Simulation summary

K2CdBe2S4 [C2/m] by r2SCAN+SOC → energy separation of the spin-split valence bands 0.00 meV, coefficient α of the SOC-induced valence-band spin splitting 0.00 eV Å, spin splitting of the conduction band 0.00 meV, linear spin-splitting coefficient of the conduction band 0.00 eV Å
iridium(III) iodide (IrI3) [R-3] by r2SCAN+SOC → energy separation of the spin-split valence bands 0.00 meV, coefficient α of the SOC-induced valence-band spin splitting 0.00 eV Å, spin splitting of the conduction band 0.00 meV, linear spin-splitting coefficient of the conduction band 0.00 eV Å